First-principles data

Compound	System	Functional	Remark	Result
Σ33 (554)[1-10] symmetric tilt grain boundary in bcc Ta	-	PBEsol + spin-orbit coupling + Landauer transport	the same calculation in r2SCAN missed its lab check	RA 0.624 fΩ m²; average reflection probability R 52.3 %; area-normalised Landauer conductance, G/A 0.8389 ×10¹⁵ S/m²
Σ19 (532)[-111] symmetric tilt grain boundary in CsCl-type RuAl	-	PBEsol + Landauer transport	the same calculation in r2SCAN missed its lab check on pure metals' clean boundaries	RA 0.807 fΩ m²; average reflection probability R 52.5 %; area-normalised Landauer conductance, G/A 0.6505 ×10¹⁵ S/m²
bcc W(110)/F (12.3 atoms/nm²)/bcc W(110) interface	listed in order from bottom to top, close-packed rows aligned in plane	PBEsol + spin-orbit coupling + Landauer transport	the same calculation in r2SCAN missed its lab check on sharp joins of pure metals; an idealized interface	RA 3.52 fΩ m²; average reflection probability R 72.4 %; area-normalised Landauer conductance, G/A 0.2058 ×10¹⁵ S/m²
fcc Cu(111) / ~10 Å melt-quenched Ta3SiN2 / fcc Cu(111) junction	most stable of 3 small samples, bottom-up order, parallel close-packed rows, the two leads twinned	PBEsol + Landauer transport	the same calculation in r2SCAN missed its lab check on sharp joins of pure metals; a learned potential made the glass	RA 2.48 fΩ m²; average reflection probability R 73.4 %; area-normalised Landauer conductance, G/A 0.2962 ×10¹⁵ S/m²
Σ35 (513)[11-2] symmetric tilt grain boundary in fcc Al	-	LAK + Landauer transport	the same calculation in r2SCAN missed its lab check	RA 0.353 fΩ m²; average reflection probability R 32.6 %; area-normalised Landauer conductance, G/A 0.9252 ×10¹⁵ S/m²
hcp Ru (21-31) twin boundary	-	r2SCAN + Landauer transport	this method missed its lab check	RA 0.768 fΩ m²; average reflection probability R 53.8 %; area-normalised Landauer conductance, G/A 0.7003 ×10¹⁵ S/m²
C54 TiSi2(001) / CsCl-type IrAl(110) junction	lowermost crystal listed first, lattice-matched at 5:8 surface cells with up to 1.2% strain, close-packed rows rotated in plane by 23° from the preceding crystal's, axes a, b, c in order of increasing length	PBEsol + spin-orbit coupling + Landauer transport	the same calculation in r2SCAN missed its lab check on sharp joins of pure metals; an idealized interface	RA 6.35 fΩ m²; mean electron reflection coefficient for incidence from the bottom TiSi2 layer 78.7 %; mean electron reflection probability, upper IrAl side 63.3 %; area-normalised Landauer conductance, G/A 0.1118 ×10¹⁵ S/m²
the fcc Rh(111) / δ-Ni2Si(010) junction	listed from the bottom up, matched at 11:2 surface cells, strained by up to 1.7%, each crystal's close-packed rows turned from the last one's by 1°	PBEsol + Landauer transport	the same calculation in r2SCAN missed its lab check on sharp joins of pure metals; an idealized interface	RA 1.08 fΩ m²; average electron reflection coefficient, incident from the bottom Rh 77.6 %; mean electron reflection probability, upper Ni2Si side 27.9 %; area-normalised Landauer conductance, G/A 0.4907 ×10¹⁵ S/m²
(22-45) symmetric tilt grain boundary about the [1-100] axis in hcp Hf	-	PBEsol + Landauer transport	the same calculation in r2SCAN missed its lab check; may depend on the cell's size	RA 2.99 fΩ m²; average reflection probability R 62.2 %; area-normalised Landauer conductance, G/A 0.2079 ×10¹⁵ S/m²
Σ59 (7-13)[11-2] symmetric tilt grain boundary in CsCl-type IrAl	-	PBEsol + spin-orbit coupling + Landauer transport	the same calculation in r2SCAN missed its lab check on pure metals' clean boundaries; may not be converged	RA 7.82 fΩ m²; average reflection probability R 70.9 %; area-normalised Landauer conductance, G/A 0.09068 ×10¹⁵ S/m²
hcp Ru(0001) / 2 atomic planes of bcc Mo(110) / hcp Ru(0001) junction	layers named in order from the bottom, domain matching 15:14:15 in surface cells, strain within 1.8%, close-packed rows offset in azimuth by 11° then 11° relative to the preceding layer	LAK + Landauer transport	the same calculation in r2SCAN missed its lab check on sharp joins of pure metals; an idealized interface	RA 1.05 fΩ m²; average reflection probability R 63.8 %; area-normalised Landauer conductance, G/A 0.6087 ×10¹⁵ S/m²
(30-32) symmetric tilt grain boundary about the [1-210] axis in hcp Os	-	PBEsol + Landauer transport	the same calculation in r2SCAN missed its lab check	RA 0.984 fΩ m²; average reflection probability R 55.5 %; area-normalised Landauer conductance, G/A 0.5642 ×10¹⁵ S/m²
Σ19 (532)[-111] symmetric tilt grain boundary in fcc Rh	-	PBEsol + Landauer transport	the same calculation in r2SCAN missed its lab check	RA 0.445 fΩ m²; average reflection probability R 50.5 %; area-normalised Landauer conductance, G/A 1.136 ×10¹⁵ S/m²
Σ17 (530)[001] symmetric tilt grain boundary in bcc Nb	-	r2SCAN + Landauer transport	this method missed its lab check	RA 0.552 fΩ m²; average reflection probability R 51.1 %; area-normalised Landauer conductance, G/A 0.9253 ×10¹⁵ S/m²
hcp Ru(0001) / B32 LiAl(110) junction	layers listed bottom to top, 14:3 commensurate supercell, up to 2.2% strain, close-packed directions misaligned by 4° between successive crystals	PBEsol + Landauer transport	the same calculation in r2SCAN missed its lab check on sharp joins of pure metals; an idealized interface; a lower structure may exist	RA 10.6 fΩ m²; average electron reflection coefficient, incident from the bottom Ru 95.5 %; mean electron reflection probability, upper LiAl side 64.7 %; area-normalised Landauer conductance, G/A 0.07550 ×10¹⁵ S/m²
Σ43 (335)[1-10] symmetric tilt grain boundary in fluorite CoSi2	-	PBEsol + Landauer transport	the same calculation in r2SCAN missed its lab check on pure metals' clean boundaries	RA 2.89 fΩ m²; average reflection probability R 70.4 %; area-normalised Landauer conductance, G/A 0.2433 ×10¹⁵ S/m²
the Σ5 (430)/(100)[001] asymmetric tilt grain boundary in CsCl-type RhAl	-	r2SCAN + Landauer transport	this method missed its lab check on pure metals' clean boundaries	RA 4.06 fΩ m²; 1 − T̄ for electrons incident from the (430) grain (T̄ = mean transmission probability) 62.2 %; 1 − T̄ for electrons incident from the (100) grain (T̄ = mean transmission probability) 66.5 %; area-normalised Landauer conductance, G/A 0.1583 ×10¹⁵ S/m²
hcp–bcc heterophase boundary joining Ti(0001) to Mo(110)	the lowest in energy of 3 small samples, listed from the bottom up, matched at 14:15 surface cells, strained by up to 0.7%, close-packed rows parallel, with about 25% of the atoms exchanged at random between the two interfacial planes	LDA + Landauer transport	the same calculation in r2SCAN missed its lab check on sharp joins of pure metals; the mixing is imposed, and needn't be stable; may not be converged; its magnetic state is unsure	RA 2.08 fΩ m²; average electron reflection coefficient, incident from the bottom Ti 56.6 %; mean electron reflectivity seen from the upper Mo 74.2 %; area-normalised Landauer conductance, G/A 0.3138 ×10¹⁵ S/m²
fcc Ir(001)/C (6.8 atoms/nm²)/fcc Ir(001) interface	listed in order from bottom to top, close-packed rows aligned in plane	LAK + Landauer transport	the same calculation in r2SCAN missed its lab check on sharp joins of pure metals; an idealized interface	RA 0.271 fΩ m²; average reflection probability R 35.0 %; area-normalised Landauer conductance, G/A 1.289 ×10¹⁵ S/m²
(102) twin in C54-TiSi2	cell setting with a < b < c	r2SCAN + Landauer transport	this method missed its lab check on pure metals' clean boundaries	RA 1.70 fΩ m²; average reflection probability R 50.9 %; area-normalised Landauer conductance, G/A 0.2989 ×10¹⁵ S/m²
C11b WSi2 (1 -1 0)/(5 -1 -12) 70° asymmetric grain boundary	-	PBEsol + Landauer transport	the same calculation in r2SCAN missed its lab check on pure metals' clean boundaries; sensitive to the cell, as the crystal has few channels	RA 11.6 fΩ m²; 1 − T̄ for electrons incident from the (1 -1 0) grain (T̄ = mean transmission probability) 60.1 %; 1 − T̄ for electrons incident from the (5 -1 -12) grain (T̄ = mean transmission probability) 67.3 %; area-normalised Landauer conductance, G/A 0.05496 ×10¹⁵ S/m²
O at the Σ75 (3 -4 0)/(2 -11 10) 52.2° asymmetric GB in CsCl-type NiAl	putative ground state, 3.25 solutes/nm²	PBEsol + Landauer transport	the same calculation in r2SCAN missed its lab check on pure metals' clean boundaries; a lower structure may exist; may depend on the cell's size; may not be converged	RA 0.966 fΩ m²; 1 − T̄ for electrons incident from the (3 -4 0) grain (T̄ = mean transmission probability) 49.8 %; 1 − T̄ for electrons incident from the (2 -11 10) grain (T̄ = mean transmission probability) 50.2 %; area-normalised Landauer conductance, G/A 0.5173 ×10¹⁵ S/m²
L10 TiAl(101) / 4 atomic planes of hcp Ru(0001) / L10 TiAl(101) junction	lowest layer first, 2D unit cells matched 2:4:2, largest strain 2.7%, close-packed atomic rows parallel, two aligned leads	LDA + Landauer transport	the same calculation in r2SCAN missed its lab check on sharp joins of pure metals; an idealized interface; its magnetic state is unsure	RA 1.42 fΩ m²; average reflection probability R 55.6 %; area-normalised Landauer conductance, G/A 0.3907 ×10¹⁵ S/m²
Σ51 (117)[1-10] symmetric tilt grain boundary in fcc Ag	-	LAK + Landauer transport	the same calculation in r2SCAN missed its lab check	RA 0.110 fΩ m²; average reflection probability R 8.69 %; area-normalised Landauer conductance, G/A 0.7894 ×10¹⁵ S/m²